gas-phase reaction SiH3(NsBu2) + H2O → SiH3(OH) + HNsBu2; r2SCAN-D4//PBE0-D3(BJ) (remark: not checked against measurements); reaction enthalpy at 298 K -46.6 kJ/mol
gas-phase reaction SbH2(OEt) → SbH3 + MeCHO; ωB97M-V//PBE0-D3(BJ) (remark: not checked against measurements); reaction enthalpy at 298 K 63.5 kJ/mol; Gibbs energy of reaction at 298 K and 1 bar 16 kJ/mol; Gibbs energy of reaction at 500 K and 1 bar -16 kJ/mol; Gibbs energy of reaction at 700 K and 1 bar -48 kJ/mol
gas-phase reaction Rh(hfac)(chd) + NH3 → Rh(NH2)(chd) + Hhfac, chd: 1,3-cyclohexadiene, hfac: hexafluoroacetylacetonato; ωB97M-V//PBE0-D3(BJ) (remark: not checked against measurements); reaction enthalpy at 298 K 168.2 kJ/mol; Gibbs energy of reaction at 298 K and 1 bar 153 kJ/mol; Gibbs energy of reaction at 500 K and 1 bar 141 kJ/mol; Gibbs energy of reaction at 700 K and 1 bar 129 kJ/mol
gas-phase reaction Al(C2H5)2I → Al(C2H5) + CH3CH2I; r2SCAN-D4//PBE0-D3(BJ) (remark: not checked against measurements); reaction enthalpy at 298 K 318.5 kJ/mol
H + PtCl2(CO)2 → HCl + PtCl(CO)2 (abstraction, gas phase); ωB97M-V//ωB97X-D3(BJ) (remark: this method missed its lab check on transition metals' reaction enthalpies; strong spin-orbit coupling is left out); reaction enthalpy at 298 K -111.4 kJ/mol; Gibbs energy of reaction at 100 °C and 1 bar -135.1 kJ/mol; Gibbs energy of reaction at 200 °C and 1 bar -141.1 kJ/mol; Gibbs energy of reaction at 300 °C and 1 bar -146.8 kJ/mol; Gibbs energy of reaction at 400 °C and 1 bar -152.2 kJ/mol
gas-phase insertion reaction of SiH2 with AlCl3 giving Al(SiH2Cl)Cl2; PW6B95-D3(BJ)//ωB97X-D3(BJ); reaction enthalpy at 298 K -176.9 kJ/mol
gas-phase silylation Ru(C2H5)Cp(CO)2 + SiHCl3 → Ru(SiCl3)Cp(CO)2 + C2H6; ωB97M-V//ωB97X-D3(BJ) (remark: not checked against measurements); reaction enthalpy at 298 K -166.4 kJ/mol; Gibbs energy of reaction at 100 °C and 1 bar -155.8 kJ/mol; Gibbs energy of reaction at 200 °C and 1 bar -152.3 kJ/mol; Gibbs energy of reaction at 300 °C and 1 bar -148.6 kJ/mol; Gibbs energy of reaction at 400 °C and 1 bar -144.8 kJ/mol
gas-phase reaction Ti(MeCp)(NMe2)3 → Ti(MeCp)H(NMe2)2 + MeN=CH2; CCSD(T)//PBE0-D3(BJ) (remark: not checked against measurements); reaction enthalpy at 298 K 171.1 kJ/mol
the gas-phase reaction AsH2(nPr) → AsH + C3H8; ωB97M(2)//PBE0-D3(BJ) (remark: not checked against measurements); reaction enthalpy at 298 K 129.0 kJ/mol
the gas-phase oxidative addition IrCp(CO) + Si2H6 → Ir(SiH3)2Cp(CO); r2SCAN-D4//ωB97X-D3(BJ) (remark: the same calculation in ωB97M-V missed its lab check on transition metals' reaction enthalpies; strong spin-orbit coupling is left out); reaction enthalpy at 298 K -335.6 kJ/mol
O-transfer channel of the gas-phase MoCl4 + N2O reaction leading to MoOCl4 + N2; PBE0-D3(BJ)//ωB97X-D3(BJ) (remark: the same calculation in ωB97M-V missed its lab check on transition metals' reaction enthalpies); reaction enthalpy at 298 K -231.5 kJ/mol
gas-phase reaction Ru(thd)2(CO)2 + NH3 → Ru(NH2)(thd)(CO)2 + Hthd, thd: 2,2,6,6-tetramethyl-3,5-heptanedionato; ωB97M-V//PBE0-D3(BJ) (remark: not checked against measurements); reaction enthalpy at 298 K 156.7 kJ/mol; Gibbs energy of reaction at 298 K and 1 bar 136 kJ/mol; Gibbs energy of reaction at 500 K and 1 bar 121 kJ/mol; Gibbs energy of reaction at 700 K and 1 bar 105 kJ/mol
gas-phase insertion reaction of SiF2 with ScCl3 giving Sc(SiClF2)Cl2; r2SCAN-D4//ωB97X-D3(BJ) (remark: the same calculation in ωB97M-V missed its lab check on transition metals' reaction enthalpies; the bond is only partly broken in the product); reaction enthalpy at 298 K -89.3 kJ/mol
gas-phase reaction Nb(NEtMe)5 + H2O → Nb(NEtMe)4(OH) + HNEtMe; PBE0-D3(BJ) (remark: not checked against measurements); reaction enthalpy at 298 K -47.5 kJ/mol; reaction entropy at 298 K and 1 bar 64 J/(mol K)
the gas-phase ligand exchange Pt(CH2CHCH2)2 + SiH2Cl2 → Pt(CH2CHCH2)Cl + SiH2ClCH2CHCH2; CCSD(T)//ωB97X-D3(BJ) (remark: not checked against measurements); reaction enthalpy at 298 K 67.6 kJ/mol
gas-phase ligand exchange via proton transfer WCl6 + HN(CH3)2 → W(N(CH3)2)Cl5 + HCl; ωB97M-V//ωB97X-D3(BJ) (remark: this method missed its lab check on transition metals' reaction enthalpies); reaction enthalpy at 298 K -43.2 kJ/mol; Gibbs energy of reaction at 100 °C and 1 bar -44.8 kJ/mol; Gibbs energy of reaction at 200 °C and 1 bar -45.1 kJ/mol; Gibbs energy of reaction at 300 °C and 1 bar -45.5 kJ/mol; Gibbs energy of reaction at 400 °C and 1 bar -46.1 kJ/mol
gas-phase reaction Mg(OiPr)2 → MgH(OiPr) + Me2CO; r2SCAN-D4//PBE0-D3(BJ) (remark: not checked against measurements); reaction enthalpy at 298 K 155.5 kJ/mol
NiCl2 + NH3 → NiH(NH2)Cl2 (gas phase, oxidative addition); PBE0-D3(BJ)//ωB97X-D3(BJ) (ωB97X-V for some structures) (remark: the same calculation in ωB97M-V missed its lab check on transition metals' reaction enthalpies; spin-contaminated; a species has a lower, rearranged form); reaction enthalpy at 298 K 198.0 kJ/mol
the gas-phase ligand exchange ScCp3 + Al(CH3)3 → Sc(CH3)Cp2 + Al(CH3)2Cp; r2SCAN-D4//ωB97X-D3(BJ) (remark: not checked against measurements); reaction enthalpy at 298 K 52.0 kJ/mol
gas-phase reaction GaH2(NEt2) → GaH3 + EtN=CHMe; ωB97M(2)//PBE0-D3(BJ) (remark: not checked against measurements); reaction enthalpy at 298 K 127.2 kJ/mol
the gas-phase reaction ZnMe(NHiPr) → ZnHMe + HN=CMe2; ωB97M-V//PBE0-D3(BJ) (remark: not checked against measurements); reaction enthalpy at 298 K 91.2 kJ/mol; Gibbs energy of reaction at 298 K and 1 bar 50 kJ/mol; Gibbs energy of reaction at 500 K and 1 bar 20 kJ/mol; Gibbs energy of reaction at 700 K and 1 bar -10 kJ/mol
protolytic elimination of HCl from MoCl5 + HI to form MoCl4I in the gas phase; CCSD(T)//ωB97X-D3(BJ) (remark: the same calculation in ωB97M-V missed its lab check on transition metals' reaction enthalpies); reaction enthalpy at 298 K -19.3 kJ/mol
the gas-phase reaction Si(OMe)3(OiPr) → Si(OH)(OMe)3 + propene; r2SCAN-D4//PBE0-D3(BJ) (remark: not checked against measurements); reaction enthalpy at 298 K 65.9 kJ/mol
gas-phase abstraction Ru(CH2CHCHCH2)(PhEt) + Cl → Ru(cyclo[C(CH2CH2)CHCHCHCHCH])(CH2CHCHCH2) + HCl, PhEt: ethylbenzene; ωB97M-V//ωB97X-D3(BJ) (remark: this method missed its lab check on transition metals' reaction enthalpies); reaction enthalpy at 298 K -9.1 kJ/mol; Gibbs energy of reaction at 100 °C and 1 bar -19.3 kJ/mol; Gibbs energy of reaction at 200 °C and 1 bar -22.6 kJ/mol; Gibbs energy of reaction at 300 °C and 1 bar -26.1 kJ/mol; Gibbs energy of reaction at 400 °C and 1 bar -29.6 kJ/mol